DFT results

Q: What does detailed balance with unit sticking on optB88-vdW//rev-vdW-DF2 give for NH3 on the Si-terminated (10-12) surface of NbSi2 (remark: the same calculation in rev-vdW-DF2 missed its lab check on binding energies)?
A: The log10(k_des/s⁻¹) at 200 °C is 7.5, the log10(k_des/s⁻¹) at 300 °C is 8.9 and the log10(k_des/s⁻¹) at 400 °C is 9.8.

Task: estimate the DFT (r2SCAN) result for a freestanding 1.73 nm (0001) film of Os in P6_3/mmc (number of atomic layers N = 8).
Answer: density of states at the Fermi level 0.749 states/(eV atom)

Q: What does ωB97M-V//ωB97X-D3(BJ) give for the formation of RuH(OH)(CO)4 from Ru(CO)4 and H2O by gas-phase oxidative addition (remark: this method missed its lab check on transition metals' reaction enthalpies)?
A: The enthalpy change from reactants to products at 298 K is -42.1 kJ mol⁻¹, the Gibbs free energy of reaction at 100 °C and 1 bar is 13.7 kJ mol⁻¹, the Gibbs free energy of reaction at 200 °C and 1 bar is 28.6 kJ mol⁻¹, the Gibbs free energy of reaction at 300 °C and 1 bar is 43.2 kJ mol⁻¹ and the Gibbs free energy of reaction at 400 °C and 1 bar is 57.7 kJ mol⁻¹.

Task: estimate the rev-vdW-DF2 result for Al-terminated γ-TiAl(110) with one Ti atom replaced by Si at a depth of 1.3 Å (hkl relative to the axes of the 4-atom unit cell).
Answer: h_Si above the clean-surface top atomic plane -1.10 Å, off-site displacement of Si 0.21 Å, shortest Si–Ti distance 2.66 Å, shortest Si–Al distance 2.71 Å, atoms-in-molecules (AIM) charge of silicon -1.46 e and maximum host-atom displacement 0.18 Å

Task: estimate the HSE06 on r2SCAN+rVV10 geometries result for wurtzite AlN with 25% Sc on the cation sublattice ((0001)-oriented film at -3% biaxial strain, single Al36Sc12N48 special quasirandom structure, lowest unconstrained polarization-switching path found for 48 formula units).
Answer: calculated band gap Eg (at the transition state) 4.7 eV

Q: What does PBEsol on HSE06 geometries give for C on Al's site next to interstitial O in alpha-Al2O3 in R-3c (charge +2, spin 1/2, about C1 symmetry, nucleus: Al with 6 O at 1.82 to 2.00 Å, 1.92 Å from the atom with the most spin)?
A: The net unpaired spin inside the atomic Voronoi polyhedron is -0.004 electrons.

Task: estimate the DFT (r2SCAN) result for an O atom (bonded to 2 In and 1 Zn; 3.54 Å from the defect) at interstitial H (charge -1; as a hydroxyl; nearest metals Ga at 2.6 Å, Ga at 2.7 Å, Zn at 2.8 Å, In at 2.9 Å and In at 3.0 Å) in amorphous InGaZnO4 of low density (5.53 g/cm³) (remark: such values missed their lab check; a learned potential made the glass; metals trap two of the electrons, and in HSE06 such forms are almost never as stable as charge +1; includes a lasting rearrangement of the glass).
Answer: nuclear quadrupole coupling constant C_Q of ¹⁷O 3.73 MHz and quadrupole asymmetry parameter η 0.49

Q: What does PBE0-D3(BJ) give for the gas-phase reaction ZrCp2Et2 → ZrCp2Et + Et (remark: not checked against measurements)?
A: The reaction enthalpy for bond cleavage at 298 K is 208.1 kJ mol⁻¹ and the entropy change of the reaction at 298 K and 1 bar is 199 J/(mol K).

Task: estimate the PBEsol (partly with r2SCAN force constants) + T-matrix and Boltzmann transport result for Li on Si's site in 3C-SiC in F-43m (neutral, 3 unpaired electrons, 1e20 defects/cm³) (remark: the same calculation in r2SCAN missed its lab check; leaves out scattering by the defect's spin or reorientation; the change in the bonds probably reaches beyond the atoms calculated; from a small supercell, whose images affect the defect strongly).
Answer: avg. phonon-defect scattering rate (ΔIFC only, f = 2 THz) 0.54 ns⁻¹, avg. phonon-defect scattering rate (ΔIFC only, f = 3 THz) 3.5 ns⁻¹, avg. phonon-defect scattering rate (ΔIFC only, f = 4 THz) 34 ns⁻¹, avg. phonon-defect scattering rate (ΔIFC only, f = 6 THz) 81 ns⁻¹, avg. phonon-defect scattering rate (ΔIFC only, f = 8 THz) 140 ns⁻¹ and avg. phonon-defect scattering rate (ΔIFC only, f = 12 THz) 150 ns⁻¹

Task: estimate the DFT (LDA) result for ZrO2 with the monoclinic P21/c structure, Er acceptors on 6.25% of the cation sublattice, O-site vacancies (1.56%) providing charge compensation (polar-phase (111) in-plane lattice, ε∥ = +2%, this phase in its lowest-energy epitaxial orientation, single quasirandom Zr30Er2O63 supercell) (remark: not checked against measurements).
Answer: smallest pseudocubic lattice constant 4.949 Å, second-longest pseudocubic lattice parameter 5.090 Å and max(apc, bpc, cpc) 5.303 Å

Task: estimate the ωB97M-V//ωB97X-D3(BJ) result for gaseous Mo(N(CH3)2)3(CH3O).
Answer: ground-state spin multiplicity (2S+1) 1

Q: What does r2SCAN-D4//ωB97X-D3(BJ) give for the gas-phase DEA pathway of Al(CF3)Cl2 with AlCl2⁻ as the ionic fragment and CF3 as the neutral fragment (remark: not checked against measurements)?
A: The thermodynamic threshold energy at 0 K is 0.89 eV.